Calculated properties

## Cu3HgMnSbO6 (P1), start: r²SCAN+U
spin-polarised G0W0@r²SCAN+U results
lowest empty d level relative to the conduction band minimum (G0W0 on top of r²SCAN+U): 0.00 eV

## trirutile Ta2VO6, start: r²SCAN+U
spin-polarised G0W0@r²SCAN+U results
lowest empty d level relative to the conduction band minimum (G0W0 on top of r²SCAN+U): 0.00 eV

## Cu2Cd3O5 (C2/c), start: r²SCAN+U
spin-polarised G0W0@r²SCAN+U results
lowest empty d level relative to the conduction band minimum (G0W0 on top of r²SCAN+U): 1.81 eV